crystal; space group; system; functional; remark; principal ⁷³Ge hyperfine value (smallest in size) [MHz]; principal ⁷³Ge hyperfine value (middle in size) [MHz]; principal ⁷³Ge hyperfine value (largest in size) [MHz]
rutile GeO2; P42/mnm; Y_Ge, charge +1, spin 1, about C2v symmetry, nucleus: Ge with 6 O at 1.83 to 1.98 Å, 1.98 Å from the atom with the most spin, mean of 2 alike; HSE06; the isotropic part lacks core polarization; 3.38; 3.54; 3.74